Crystal & System & Method & Remark & Result \\
\hline
system of two uncharged Rh atoms in free space & lowest electronic state found, relative to the separated-atom limit & scalar-relativistic Hartree-Fock & not checked against measurements & two-body interaction energy at 1.4 Å separation 31.05 eV; two-body interaction energy at 1.5 Å separation 20.28 eV; two-body interaction energy at 1.6 Å separation 13.43 eV; two-body interaction energy at 1.8 Å separation 6.911 eV; two-body interaction energy at 2 Å separation 3.479 eV; two-body interaction energy at 2.2 Å separation 1.264 eV \\
single gas-phase pair of neutral K and Rb atoms & lowest electronic state found, relative to the separated-atom limit & scalar-relativistic CCSD(T) & not checked against measurements & two-body interaction energy at 0.4 Å separation 2528.0 eV; two-body interaction energy at 0.45 Å separation 1794.2 eV; two-body interaction energy at 0.5 Å separation 1304.8 eV; two-body interaction energy at 0.6 Å separation 752.9 eV; two-body interaction energy at 0.7 Å separation 475.8 eV; two-body interaction energy at 0.8 Å separation 316.0 eV \\